DFT results

crystal	system	method	remark	result
Rh–Hg pair (neutral atoms, isolated)	ΔE = E_pair − ΣE_atom, lowest electronic state identified	scalar-relativistic Hartree-Fock	not checked against measurements	two-body interaction energy at 0.4 Å separation 8084.8 eV; two-body interaction energy at 0.45 Å separation 5627.3 eV; two-body interaction energy at 0.5 Å separation 4032.4 eV; two-body interaction energy at 0.6 Å separation 2224.1 eV; two-body interaction energy at 0.7 Å separation 1285.9 eV; two-body interaction energy at 0.8 Å separation 755.7 eV
the aqueous equilibrium [TaO(OH)3(H2O)2] + C4H7NO4 ⇌ [Ta(C4H5NO4)(OH)3] + 3 H2O	ligand, in any protonation state: iminodiacetate	DLPNO-CCSD(T)/CBS//B3LYP-D4 plus ωB97M-V/SMD solvation with no outer waters	not checked against measurements, and ωB97M-V/SMD's mean absolute error on binding constants is 8.1 log units	log10(Keq) at T = 25 °C 11.1
a-In-Zn-O (cation ratio In:Zn = 1:5)	Zn atom (bonded to 4 O; 3.30 Å from the defect) at an O vacancy holding two H (charge +2; as one H on metal and a hydroxyl; the missing O was bonded to 1 In and 3 Zn; nearest metals Zn at 1.9 Å, Zn at 2.2 Å, In at 2.3 Å, Zn at 2.8 Å and Zn at 3.1 Å)	r²SCAN	such values missed their lab check; a learned potential made the glass	zinc-67 quadrupolar coupling C_Q 25.6 MHz; quadrupole asymmetry parameter η 0.88
180° wall between polar domains on the (10-10) plane of wurtzite ZnS	zigzag 180° wall with IDB* atomic structure, +4% biaxial strain ⊥ Ps	HSE06 on r2SCAN+rVV10 geometries	not checked against measurements	areal energy density of the domain wall 96.4 mJ/m²; domain-wall migration barrier per unit area 185.8 mJ/m²
CH3-terminated amorphous SiO2 (4.1 Si-CH3 nm⁻²)	N atom (in a molecule with no bond to the surface; bonded to 2 C and Sn; one of 4 alike) of intact adsorbed Sn(NMe2)4, adsorbed at a surface density of 0.69 × 10¹⁴ per cm²	r2SCAN ΔSCF on r2SCAN+rVV10 geometries	its lab check passed, but had no case like this; one small patch, and a learned potential made the glass	BE(N 1s) relative to E_vac of the surface prior to adsorption (single-line experimental calibration) 402.77 eV
gaseous ZnEt(vinyl)⁺	doublet, cation of: ethyl(vinyl)zinc	ωB97X-D3(BJ)	-	minimum center–ligand bond length r(Zn–C) 1.935 Å; longest centre–ligand distance r_max(Zn–C) 2.151 Å; C–Zn–C angle 179 °
hydroxylated anatase TiO2(001), with 4.7 terminal OH per nm²	Hf atom (in C11H24HfN3; bonded to 3 N and 5 C, and to O of the surface) of reacted HfCp(NMe2)3 (turned into C11H24HfN3 (with H from the slab, on O)), coverage 0.78 per nm²	r2SCAN ΔSCF on r2SCAN+rVV10 geometries	not checked against measurements; the real surface's full reconstruction is left out; other products may be lower; less sure for a transition metal in a compound	shift in Hf 4f7/2 binding energy from that of Hf bound to 3 N and 5 C in tris(dimethylamido)cyclopentadienylhafnium vapour 0.44 eV; initial-state part of the Hf 4f7/2 shift (relative to Hf bonded to 3 N and 5 C in gaseous HfCp(NMe2)3) 1.34 eV; final-state (screening) part of the Hf 4f7/2 shift (relative to Hf bonded to 3 N and 5 C in gaseous HfCp(NMe2)3) -0.90 eV
bare Si0.5Ge0.5(100), with buckled dimers (p(2×2))	Si2H6 adsorbed, 1.22 nm² cell	r2SCAN+rVV10	not checked against measurements; one random arrangement of the alloy	E_ads of the molecule (negative = bound) -0.63 eV